Simulation summary

PW91 predicts that corundum-type titanium(III) oxide [R-3c] (remark: doubtful) has a D(E) averaged from about 0.2 eV below to about 0.2 eV above E_F of 0.421 states/eV per atom.

DFT-PBEsol predicts that CoFe2Ni [P4/mmm] has a D(E) averaged from about 0.2 eV below to about 0.2 eV above E_F of 1.283 states/eV per atom, a spin polarization near the Fermi level of -30.14 % and a maximum local spin moment of 2.825 Bohr magnetons.

DFT-PBEsol predicts that AlBiPd6 [P4/mmm] (remark: doubtful) has a D(E) averaged from about 0.2 eV below to about 0.2 eV above E_F of 0.314 states/eV per atom.

DFT (LDA) predicts that Au4InY [F-43m] (remark: doubtful) has a D(E) averaged from about 0.2 eV below to about 0.2 eV above E_F of 0.160 states/eV per atom.

PBE+SOC predicts that LaPt5 [P6/mmm] (+5.4% shear strain between [1-100] and [11-20]) (remark: doubtful) has a D(E) averaged from about 0.2 eV below to about 0.2 eV above E_F of 0.712 states/eV per atom.

AM05 predicts that MoN2W [P3m1] (+0.75% biaxial strain in the (11-20) plane) has a D(E) averaged from about 0.2 eV below to about 0.2 eV above E_F of 0.648 states/eV per atom, an energy relative to the unstrained structure of 1.958 meV/atom and an average of the two in-plane principal stresses (tension taken as positive) of 3.540 GPa.

DFT-PBE gives AsCd2Mn2P [P4mm] a D(E) averaged from about 0.2 eV below to about 0.2 eV above E_F of 0.686 states/eV per atom and a maximum local spin moment of 3.024 Bohr magnetons.

DFT-PBE gives antimony [Fm-3m] a D(E) averaged from about 0.2 eV below to about 0.2 eV above E_F of 0.718 states/eV per atom and a mean Fermi speed of 13.44 10⁵ m/s.

DFT-PBE gives GaSn2 [Fm-3m] (remark: doubtful) a D(E) averaged from about 0.2 eV below to about 0.2 eV above E_F of 0.591 states/eV per atom and a mean Fermi speed of 10.12 10⁵ m/s.

DFT (r2SCAN) gives an ultrathin sheet of ReSSe a D(E) averaged from about 0.2 eV below to about 0.2 eV above E_F of 0.265 states/eV per atom.

DFT (r2SCAN) gives Fe2SbTe [P-6m2] a D(E) averaged from about 0.2 eV below to about 0.2 eV above E_F of 0.889 states/eV per atom, a mean Fermi speed of 2.751 10⁵ m/s, a spin polarization near the Fermi level of -35.00 % and a maximum local spin moment of 1.923 Bohr magnetons.

PBE+D3(BJ) gives HfSTe [P-6m2] a D(E) averaged from about 0.2 eV below to about 0.2 eV above E_F of 0.511 states/eV per atom.

AM05 gives C2TaZr [R-3m] (+2.4% uniaxial strain along [0001]) a D(E) averaged from about 0.2 eV below to about 0.2 eV above E_F of 0.287 states/eV per atom and a mean Fermi speed of 7.250 10⁵ m/s.

rSCAN gives CaCu2Si2 [I4/mmm] (at 6 GPa) a D(E) averaged from about 0.2 eV below to about 0.2 eV above E_F of 0.276 states/eV per atom.

DFT (r2SCAN) predicts that Al4Ba [I4/mmm] has a D(E) averaged from about 0.2 eV below to about 0.2 eV above E_F of 0.242 states/eV per atom.

rev-vdW-DF2 gives ReSnTe4 [P3m1] a D(E) averaged from about 0.2 eV below to about 0.2 eV above E_F of 0.852 states/eV per atom.

DFT-PBEsol gives Sr2HfMnO6 [P4/mmm] (remark: not the ground state; doubtful) a D(E) averaged from about 0.2 eV below to about 0.2 eV above E_F of 0.148 states/eV per atom and a spin polarization near the Fermi level of 88.79 %.

LAK gives L12 Fe3Pd [Pm-3m] (at 3 GPa, started as Pm-3m) a D(E) averaged from about 0.2 eV below to about 0.2 eV above E_F of 0.872 states/eV per atom, a mean Fermi speed of 3.134 10⁵ m/s, a spin polarization near the Fermi level of -72.83 % and a maximum local spin moment of 3.060 Bohr magnetons.

DFT (LDA) gives NbO2SeSr [P4/mmm] (at 10 GPa) (remark: doubtful) a D(E) averaged from about 0.2 eV below to about 0.2 eV above E_F of 0.270 states/eV per atom.

DFT-PBE predicts that C2MnTa [Amm2] (on the lattice of MnVC2) has a D(E) averaged from about 0.2 eV below to about 0.2 eV above E_F of 0.500 states/eV per atom, a mean Fermi speed of 3.789 10⁵ m/s, a spin polarization near the Fermi level of -22.58 % and a maximum local spin moment of 0.503 Bohr magnetons.

PW91 gives Pd2Ag [Cmcm] (at 8 GPa) a D(E) averaged from about 0.2 eV below to about 0.2 eV above E_F of 0.853 states/eV per atom.

rev-vdW-DF2 gives HfMoN2 [P-6m2] (at 10 GPa) a D(E) averaged from about 0.2 eV below to about 0.2 eV above E_F of 0.302 states/eV per atom and a mean Fermi speed of 2.475 10⁵ m/s.

DFT-PBE predicts that GeIr6Si2 [P-62m] has a D(E) averaged from about 0.2 eV below to about 0.2 eV above E_F of 0.876 states/eV per atom.

DFT (r2SCAN) predicts that an ultrathin sheet of NbOS has a D(E) averaged from about 0.2 eV below to about 0.2 eV above E_F of 1.191 states/eV per atom.

DFT (LDA) predicts that C3GeSnV3 [Pmm2] has a D(E) averaged from about 0.2 eV below to about 0.2 eV above E_F of 0.588 states/eV per atom.

GFN1-xTB (tight binding) gives CGe3 [R3m] a D(E) averaged from about 0.2 eV below to about 0.2 eV above E_F of 0.126 states/eV per atom, a G_VRH of 28.31 GPa, an isotropic Young's modulus in the Voigt–Reuss–Hill (VRH) scheme of 77.14 GPa, an elastic tensor component C11 of 117.2 GPa, an elastic tensor component C12 of 87.95 GPa and an elastic tensor component C13 of 60.28 GPa.

DFT (LDA) gives N3Nb2Ta [P-6m2] (+0.75% biaxial strain in the (0001) plane) a D(E) averaged from about 0.2 eV below to about 0.2 eV above E_F of 0.107 states/eV per atom, an energy relative to the unstrained structure of 2.911 meV/atom and an average of the two in-plane principal stresses (tension taken as positive) of 5.893 GPa.

DFT-PBEsol predicts that Cu4ScY3 [Im-3m] (+1.5% biaxial strain in the (001) plane) has a D(E) averaged from about 0.2 eV below to about 0.2 eV above E_F of 0.668 states/eV per atom.

DFT-PBE gives FePt [Pm-3m] (on the lattice of CoFe) a D(E) averaged from about 0.2 eV below to about 0.2 eV above E_F of 1.318 states/eV per atom, a mean Fermi speed of 3.667 10⁵ m/s, a spin polarization near the Fermi level of -43.52 %, an elastic tensor component C11 of 309.9 GPa, an elastic tensor component C12 of 480.9 GPa and an elastic tensor component C44 of 205.7 GPa.

DFT-PBE gives Co2Fe4NiPt [Amm2] (-1.2% uniaxial strain along [100]) a D(E) averaged from about 0.2 eV below to about 0.2 eV above E_F of 0.769 states/eV per atom, a spin polarization near the Fermi level of -60.12 % and a maximum local spin moment of 2.786 Bohr magnetons.

MS2 gives CaPbS6W2 [P4/mmm] (remark: doubtful) a D(E) averaged from about 0.2 eV below to about 0.2 eV above E_F of 0.354 states/eV per atom.

DFT-PBE gives AlC5Ta3Zr [R3m] (-2.25% uniaxial strain along [0001]) a D(E) averaged from about 0.2 eV below to about 0.2 eV above E_F of 0.221 states/eV per atom.